Simulation summary

r2SCAN meta-GGA gives tetragonal Sr2Ir3AuGe4 (P-4m2) a free-carrier plasma frequency of 3.86 eV, an RMS Fermi velocity of 4.37 ×10⁵ m/s, a product of resistivity and mean free path of 15.5 ×10⁻¹⁶ Ω m², a ħω_p,min of 2.44 eV, a largest principal plasma frequency of 4.40 eV and a ρλ product along the best axis of 12.3 ×10⁻¹⁶ Ω m².

r2SCAN meta-GGA predicts that orthorhombic CaYPtAu (Amm2) has a free-carrier plasma frequency of 4.31 eV, an RMS Fermi velocity of 5.03 ×10⁵ m/s, a product of resistivity and mean free path of 14.8 ×10⁻¹⁶ Ω m², a ħω_p,min of 3.80 eV, a largest principal plasma frequency of 4.81 eV and a ρλ product along the best axis of 13.1 ×10⁻¹⁶ Ω m².

r2SCAN+rVV10 predicts that hexagonal Gd6FeBi2 (P-62m) has a free-carrier plasma frequency of 1.56 eV, an RMS Fermi velocity of 2.05 ×10⁵ m/s, a product of resistivity and mean free path of 47.7 ×10⁻¹⁶ Ω m², a ħω_p,min of 1.35 eV, a largest principal plasma frequency of 1.91 eV and a ρλ product along the best axis of 32.2 ×10⁻¹⁶ Ω m².

r2SCAN meta-GGA gives Pd8Te (I4/mmm) a free-carrier plasma frequency of 4.30 eV, an RMS Fermi velocity of 3.30 ×10⁵ m/s, a product of resistivity and mean free path of 10.4 ×10⁻¹⁶ Ω m², a ħω_p,min of 4.15 eV, a largest principal plasma frequency of 4.60 eV and a ρλ product along the best axis of 9.37 ×10⁻¹⁶ Ω m².

r2SCAN meta-GGA predicts that MgPdIn5 (P4/mmm) has a free-carrier plasma frequency of 7.01 eV, an RMS Fermi velocity of 10.9 ×10⁵ m/s, a product of resistivity and mean free path of 11.6 ×10⁻¹⁶ Ω m², a ħω_p,min of 6.66 eV, a largest principal plasma frequency of 7.18 eV and a ρλ product along the best axis of 11.2 ×10⁻¹⁶ Ω m².

r2SCAN meta-GGA gives orthorhombic Ba8MgIn2 (Immm) a free-carrier plasma frequency of 1.49 eV, an RMS Fermi velocity of 2.51 ×10⁵ m/s, a product of resistivity and mean free path of 59.0 ×10⁻¹⁶ Ω m², a ħω_p,min of 1.24 eV, a largest principal plasma frequency of 1.67 eV and a ρλ product along the best axis of 47.9 ×10⁻¹⁶ Ω m².

r2SCAN meta-GGA predicts that Y3Rh2Sn (P4/mmm) has a free-carrier plasma frequency of 4.33 eV, an RMS Fermi velocity of 5.91 ×10⁵ m/s, a product of resistivity and mean free path of 16.5 ×10⁻¹⁶ Ω m², a ħω_p,min of 4.13 eV, a largest principal plasma frequency of 4.42 eV and a ρλ product along the best axis of 15.3 ×10⁻¹⁶ Ω m².

r2SCAN meta-GGA gives rhombohedral Ni3Te2 (R32) a free-carrier plasma frequency of 3.58 eV, an RMS Fermi velocity of 4.67 ×10⁵ m/s, a product of resistivity and mean free path of 18.6 ×10⁻¹⁶ Ω m², a ħω_p,min of 3.54 eV, a largest principal plasma frequency of 3.59 eV and a ρλ product along the best axis of 18.4 ×10⁻¹⁶ Ω m².

r2SCAN meta-GGA gives orthorhombic Mg6Ag5In (Immm) a free-carrier plasma frequency of 6.92 eV, an RMS Fermi velocity of 11.5 ×10⁵ m/s, a product of resistivity and mean free path of 12.2 ×10⁻¹⁶ Ω m², a ħω_p,min of 6.50 eV, a largest principal plasma frequency of 7.26 eV and a ρλ product along the best axis of 10.9 ×10⁻¹⁶ Ω m².

r2SCAN meta-GGA gives tetragonal VNi12Sn3 (P4/mmm) a free-carrier plasma frequency of 1.98 eV, an RMS Fermi velocity of 2.65 ×10⁵ m/s, a product of resistivity and mean free path of 34.6 ×10⁻¹⁶ Ω m², a ħω_p,min of 1.40 eV, a largest principal plasma frequency of 2.21 eV and a ρλ product along the best axis of 27.5 ×10⁻¹⁶ Ω m².

r2SCAN meta-GGA predicts that W3B2 (Immm) has a free-carrier plasma frequency of 4.78 eV, an RMS Fermi velocity of 5.31 ×10⁵ m/s, a product of resistivity and mean free path of 12.1 ×10⁻¹⁶ Ω m², a ħω_p,min of 4.22 eV, a largest principal plasma frequency of 5.42 eV and a ρλ product along the best axis of 9.56 ×10⁻¹⁶ Ω m².

r2SCAN meta-GGA predicts that Ca2ScRhO6 (P21/c) has a free-carrier plasma frequency of 1.65 eV, an RMS Fermi velocity of 1.80 ×10⁵ m/s, a product of resistivity and mean free path of 36.1 ×10⁻¹⁶ Ω m², a ħω_p,min of 1.54 eV, a largest principal plasma frequency of 1.72 eV and a ρλ product along the best axis of 32.6 ×10⁻¹⁶ Ω m².